Computed values

a-Al₂O₃ with 7.2 F/nm², reaction Hf(MeCp)2Me(OMe) → Hf(MeCp)2(OMe)* + Me* (Hf(MeCp)2Me(OMe) = methoxo(methyl)bis(methylcyclopentadienyl)hafnium), 2.22 nm² periodic slab model by r2SCAN+rVV10 (remark: a structure isn't fully relaxed; one patch of a glass that a learned potential made; the slab has a lower form) => length of the Hf-F bond created by the reaction, measured in the product 2.13 angstrom, length of the C-Al bond created by the reaction, measured in the product 1.95 angstrom
Ru(0001), with a quarter layer of O in hcp hollows (2×2), tricarbonyl(trimethylenemethane)ruthenium adsorbed, 1.01 nm² cell by r2SCAN+rVV10 => minimum adsorbate–surface Ru–Ru distance 2.71 angstrom
amorphous HfO2 with 6.7 OH per nm², reaction O-[C3H9Si]* + ZrCl4 → O-ZrCl3* + [C3H9Si]Cl at a full inhibitor layer of (dimethylamino)trimethylsilane (bound by SiMe3(NMe2) + H* → SiC3H9* + C2H7N; 2.5 per nm²), 1.19 nm² cell, gas at 10 Pa by transition-state theory on ωB97M-V//r2SCAN+rVV10 (remark: not checked against measurements; one patch of a glass that a learned potential made; with estimated vibrations) => log10(net TOF / s⁻¹) at 150 °C, without competing reactions -1.2, log10(net TOF / s⁻¹) at 250 °C, without competing reactions 1.3, log10(net TOF / s⁻¹) at 350 °C, without competing reactions 1.1
bare TiN(100) surface, reaction [C6H5S]* + Mo(CO)6 → [C6H5S]Mo(CO)5* + CO at a full inhibitor layer of benzenethiol (bound by PhSH → C6H5S* + ½ H2; 2.8 per nm²), 1.78 nm² periodic slab model by optB88-vdW//r2SCAN+rVV10 (remark: not checked against measurements; an unconfirmed saddle) => ETS − E(separated reactants) 0.49 eV
W(110)-(2×1)-O (0.5 ML, threefold hollow sites), reaction RuCp2 → C10H9Ru* + H* (by C-H scission, with the H going to the surface's O; RuCp2 = bis(cyclopentadienyl)ruthenium), 1.13 nm² periodic slab model by RPBE//r2SCAN+rVV10 (remark: r2SCAN+rVV10 missed its lab check on barriers) => barrier height measured from the adsorbed state 1.09 eV, ETS − E(separated reactants) 1.44 eV
clean (111) facet of Cu, reaction Hf(OiPr)4 → C12H27HfO4* + H* (by C-H scission; Hf(OiPr)4 = tetraisopropoxohafnium) at a full inhibitor layer of aniline (bound by aniline → C6H6N* + ½ H2; 5.4 per nm²), 1.48 nm² surface unit cell, gas-phase pressure of 10 Pa by transition-state theory on r2SCAN+rVV10 (remark: not checked against measurements; a higher saddle may lie on the way; a surface atom is drawn up, over an unknown barrier; an unconfirmed saddle; assumes that the H is carried off; the inhibitors move aside, over an unknown barrier; with estimated vibrations) => log10(net TOF / s⁻¹) at 150 °C, without competing reactions -25.1, log10(net TOF / s⁻¹) at 250 °C, without competing reactions -21.0, log10(net TOF / s⁻¹) at 350 °C, without competing reactions -18.2
amorphous SiO2 with 4.1 OH per nm², bis(1-dimethylamino-2-propoxo)nickel adsorbed on a full inhibitor layer of (dimethylamino)trimethylsilane (bound by SiMe3(NMe2) + H* → SiC3H9* + C2H7N; 2.8 per nm²), 1.45 nm² cell, gas at 10 Pa by transition-state theory on r2SCAN+rVV10 (remark: not checked against measurements; crowded by its periodic images; one patch of a glass that a learned potential made; the slab has a lower form; with estimated vibrations) => log₁₀ of the equilibrium fractional surface coverage of the undissociated molecule at 250 °C, reactions excluded -10.2